First-principles data

Crystal & Symmetry & Case & Method & Remark & Result \\
\hline
TiMoNbIr & F-43m & on the lattice of TiTaNbIr & TASK & - & density of states within about 0.2 eV of the Fermi energy 0.551 states/eV per atom; ⟨v_F⟩ 3.002 10⁵ m/s \\
Al3InO6 & Cm & - & LDA & - & directional harmonic mean hole mass ⟨1/m_h*⟩⁻¹ 2.474 mₑ \\
IrMo3 & Pm-3n & - & LDA & - & density of states within about 0.2 eV of the Fermi energy 1.092 states/eV per atom \\
CrTa5 & P4/mmm & - & MACE-MPA-0 (machine-learned potential) & without LO-TO splitting & highest optical phonon frequency at Γ 209 cm-1 \\
ZrTi2Sr3O9 & P-3m1 & +2.4% biaxial strain in (0001), no Poisson relaxation & rigid-ion Morse (force field) & - & E(ε) − E(0) 17.56 meV/atom; mean in-plane stress (negative in compression) 8.652 GPa \\
Zn2LaAs2 & P-3m1 & - & PBEsol & - & frequency of the lowest Γ-point optical mode (negative values denote imaginary frequencies) 75.81 cm-1; phonon-limited basal-plane resistivity at 300 K 30.66 micro-ohm cm; phonon-limited resistivity along the c axis at 300 K 243.3 micro-ohm cm; dimensionless electron–phonon coupling λ_el-ph 0.494; conduction-electron mean free path at 300 K 4.463 nm \\
SrAg2Al2 & I4/mmm & - & PET-MAD-S 1.6 (machine-learned potential) & - & formation energy from the elements -0.25 eV atom⁻¹ \\
RbCs5P2 & P3m1 & - & LDA & - & density of states within about 0.2 eV of the Fermi energy 0.547 states/eV per atom \\